r2SCAN run on Au1 Pd3 Sn4 Y2 (space group #115), recoil-free γ-ray resonance absorption by gold-197 finished: Mössbauer quadrupole splitting of gold = -0.42 mm/s, principal component of the electric field gradient at the gold site = -3.94 ×10²¹ V/m², gold electric field gradient (EFG) asymmetry parameter = 0.00
r2SCAN run on CsAu(IO3)4 (space group C2), 197Au Mössbauer spectrum finished: Mössbauer quadrupole splitting of gold = 1.38 mm/s, principal component of the electric field gradient at the gold site = 12.9 ×10²¹ V/m², gold electric field gradient (EFG) asymmetry parameter = 0.24
an optimally tuned hybrid with spin-orbit coupling run on tetragonal CsAuCl₃ perovskite (space group #139), using the r2SCAN-rVV10 relaxed structure finished: computed bandgap = 1.16 eV
r²SCAN+U run on Al1 Li2 Ni1 O4 (space group #10) finished: density-of-states mass of conduction electrons = 6.3 m₀, N_c at 300 K = 4e+20 cm^-3, ΔE to next CB (same spin) = 0.03 eV, hole effective mass m_p* = 8.3 m₀, valence-band density-of-states effective mass = 9.7 m₀, hole effective density of states (Nv) at 300 K = 7.6e+20 cm^-3